DFT results

rhombohedral Bi2 Ge1 Se4 (R-3m, no. 166) | r2SCAN+D4 | atomic volume 27.4 Å³ per atom
trigonal Ca1 O6 Sn1 Te1 (P312, no. 149) | HSE06 hybrid DFT | calculated direct band gap 4.84 eV | calculated band gap in the presence of spin-orbit coupling 4.58 eV
tetragonal Ga2 O6 Sr3 (I4/mmm, no. 139) | HSE06 hybrid DFT | electronic dielectric constant 3.56 | wavenumber of the lowest optical phonon at the Γ point 85 cm-1 | wavenumber of the highest vibrational mode at the Brillouin zone center with TO–LO splitting 704 cm-1
MnGa2S4 (I-4), temperature: 300, mass of: Mn, mass: 200.6 | Boltzmann equation in r2SCAN, with Mn's mass set to 200.6 (remark: without scattering by spins) | orientation-averaged phonon thermal conductivity at 300 K from the Boltzmann transport equation using r²SCAN and a modified mass for one element 8.08 W m⁻¹ K⁻¹ | r2SCAN Boltzmann-transport lattice thermal conductivity κ_l along the best-conducting direction at 300 K after mass substitution on one element 8.10 W m⁻¹ K⁻¹ | lattice thermal conductivity along the least conductive direction at 300 K (BTE, r2SCAN, one element's atomic mass modified) 8.07 W m⁻¹ K⁻¹ | ratio of κ_ph along the most conductive direction to that along the least conductive at 300 K with one element assigned a different mass (Boltzmann transport, r²SCAN meta-GGA) 1.00 | mean phonon thermal conductivity of the isotopically pure crystal at 300 K from the Boltzmann transport equation in r2SCAN, with the mass of one element altered 8.12 W m⁻¹ K⁻¹ | lattice thermal conductivity along the a axis at 300 K from the Boltzmann transport equation in r2SCAN with the atomic mass of one element changed 8.07 W m⁻¹ K⁻¹
tetragonal In1 La2 Sb4 (P-4m2, no. 115) | DFT (PBEsol) | bulk elastic modulus 56 GPa
tetragonal cobalt thiogallate (CoGa2S4) (I-4, no. 82) | HSE06 with independent particles | HSE06 Abbe number 15.3 | electronic dielectric constant ε_∞ (HSE06, IPA) 5.36 | HSE06 absorption coefficient at 193 nm 75.88 per μm
monoclinic Co2 In5 Zr4 (P2/m, no. 10) | Meep, on r2SCAN | ER of the wire-grid polarizer (WGP) at 365 nm 35.7 dB | transmittance of the wire-grid polariser at a wavelength of 365 nm 65 %
orthorhombic F4 La1 Tl1 (Pnma, no. 62) | HSE06 hybrid DFT | calculated direct band gap 4.91 eV | ρ_calc 6.69 g/cc | energy above the lowest-energy combination of other phases -4 meV/atom
tetragonal Ga2 Mg1 Y2 (P4/mbm, no. 127) | r2SCAN meta-GGA | rigidity modulus 45 GPa | Young's modulus (Y) 111 GPa
tetragonal Cu2 Nb3 (I4/mmm, no. 139) | r2SCAN+rVV10 | ρ_calc 8.70 g/cc | energy above the lowest-energy combination of other phases 53 meV/atom | E_coh 5.68 eV per atom | density of states at the Fermi energy 0.60 per eV per atom
triclinic O10 Sr1 V4 (P-1, no. 2) | r2SCAN+U | bulk elastic modulus 100 GPa
TaNi4P2 (P42/mnm), (310) surface, no spin | r2SCAN meta-GGA | surface energy per unit area 2.00 J m-2
orthorhombic strontium zirconium selenide (SrZrSe3) (Pnma, no. 62) | r2SCAN+rVV10 | κ_lat along the a axis at 300 K from the phonon Boltzmann equation in r2SCAN 1.21 W m⁻¹ K⁻¹ | b-axis κ_l at T = 300 K obtained by solving the BTE with the r²SCAN functional 2.99 W m⁻¹ K⁻¹ | lattice thermal conductivity κ_L in the c direction at 300 K from the phonon BTE with the r2SCAN functional 1.01 W m⁻¹ K⁻¹ | Λ at κ_cum/κ_L = 0.5 (r2SCAN phonon BTE, 300 K) 9.6 nm | direction-averaged phonon thermal conductivity of the isotopically pure crystal at 300 K from the Boltzmann transport equation with r2SCAN 1.76 W m⁻¹ K⁻¹ | r2SCAN BTE 4ph share of heat-carrying phonon scattering at T = 300 K 9.0 %
rhombohedral Cr3 N2(11-23) surface (R-3c, no. 167) | r2SCAN meta-GGA | workfunction 4.32 eV
cubic Co4 Ta1 V1(100) surface (F-43m, no. 216) | r2SCAN meta-GGA | surface energy per unit area 2.83 J m-2
Gd3YO6 (R-3) | r2SCAN meta-GGA | bulk elastic modulus 142 GPa